Within LDA, CoPt7 (Fm-3m) is found to have a largest on-site spin moment of 2.035 μ_B, a magnetocrystalline anisotropy per atom (positive favours an easy axis over an easy plane) of 0.000 meV per atom, a volumetric magnetocrystalline anisotropy Kmc (positive for easy axis, negative for easy plane) of 0.000 MJ/m³, an orbital moment of the most magnetic element of 0.007 μ_B, a Poisson's ratio (Hill) of 0.356 and a polycrystalline P-wave velocity of 4.525 km/s. Au2Mg3Y3 (P-62m) was studied in GGA-PBEsol, where its E_form equals -0.50 eV atom⁻¹. Within r²SCAN, Al3In2P3S3 (Pmm2) is found to have an E_form of -0.76 eV atom⁻¹. Within G0W0+BSE, Cl (Cmce) (at 1.5 GPa) is found to have a lowest direct exciton binding energy of 2.522 eV, an energy of the first bright exciton of 5.592 eV and a RI at 589 nm (incl. excitons) of 1.793. Within GGA-PBEsol, CoGaGe (P4/nmm) (-2.4% biaxial strain in the (001) plane) is found to have a magnetic moment per atom of 0.12 Bohr magnetons per atom. Within SCAN, CuO6V2 (P-1) (+2% uniaxial strain along [001]) is found to have a calculated E_gap of 1.76 eV. Within r2SCAN+D3(BJ), C3H5N5 (P21/c) (at 2 GPa) is found to have a lowest zone-center optical phonon frequency (negative if imaginary) of 42.43 cm-1. Cr3Ir (Pm-3n) was studied in r²SCAN (remark: doubtful: the average over energy may be far from the value at the Fermi level itself, and can even change the other way), where its average DOS within approximately ±0.2 eV of the Fermi level equals 1.341 states/eV per atom.